Computed values

Compound & Space group & System & Functional & Result & experimental value \\
\hline
ZrS & P-6m2 & on the lattice of TiS & DFT-PBEsol & frequency of the lowest Γ-point optical mode (negative values denote imaginary frequencies) 436.0 cm-1 & - \\
CsCl-type RuSc & - & biaxial ε$_∥$ = +1%, (001) plane & DFT-PBEsol & in-plane ρ$_0$ × λ (⊥ c) 6.495 10⁻¹⁶ Ω m²; (ρλ)_c 6.222 10⁻¹⁶ Ω m²; strain energy 2.643 meV/atom; mean biaxial stress (tension positive) 2.692 GPa & - \\
N$_2$TiZr & R-3m & - & DFT (LDA) & cell volume per atom 10.3 Å3/atom & - \\
vanadium metal (V) & Im-3m & - & DFT-PBEsol & bulk modulus K 197 GPa & bulk modulus = 158 GPa \\
CuPt-ordered AlInP$_2$ & R3m & - & TPSS & harmonic average of the effective mass of holes over crystal directions 0.264 m₀ & - \\
half-Heusler MgCuSb & F-43m & - & DFT-PBEsol & bulk modulus K 75 GPa & - \\
ZnO & F-43m & - & GLLB-SC & electron effective mass m* 0.23 m₀ & ZnO (P63mc): electron mass = 0.26 m_e (average over directions if wurtzite) \\
Ga$_3$NP$_2$ & I-4m2 & biaxial ε$_∥$ = -0.75%, (001) plane & DFT-PBEsol & strain energy 1.309 meV/atom & - \\